First-principles data

Calculations on a two-dimensional (2D) nanosheet of tungsten sulfide (WS₂) with PBE0@PBE yield an electron affinity of 3.33 eV. Calculations on GaBNP [P3m1, no. 156] (constrained to the AlBNP lattice) with rev-vdW-DF2 yield a N(E) within ~0.2 eV of EF of 0.211 states/eV per atom. Calculations on ordered GaP₀.₄As₀.₄Sb₀.₂ [R3m, no. 160] with DFT (LDA) yield a density of 5.110 g/cm3, a mean nearest-neighbor separation of 2.394 Å, an a-axis lattice constant of 3.970 Å, a unit cell dimension c of 48.71 Å and a ⟨d⟩ from the Ga site to its 4 NNs of 2.435 Å. Calculations on lead lanthanum tantalum oxide (Pb₂LaTaO₆) [C2/m, no. 12] (constrained to the Ba₂LaTaO₆ lattice) with revPBE yield a calculated minimum direct band gap of 2.127 eV. Calculations on InGa4Sb5 [R3m] with DFT-PBE yield an average volume per atom of 31.7 Å^3/atom. Calculations on Zr6TiN7 [R-3m] (+1% biaxial strain in the (0001) plane) with DFT-r2SCAN yield a N(E) within ~0.4 eV of EF of 0.329 states/eV per atom. Calculations on InTe2 [P-3m1] (+2% biaxial strain in the (001) plane) with DFT-PBE yield a calculated band-gap energy of 0.00 eV. Calculations on LiHAs₂O₆ [R32, no. 155] with PBE+D3 yield a hole eff. mass (directional harmonic avg.) of 0.324 mₑ.